Computed values

r2SCAN+SOC gives the KZnSb(11-20) surface in P-6m2, No. 187 (d_slab = 11.2 Å) an electron affinity (EA) of 2.79 eV.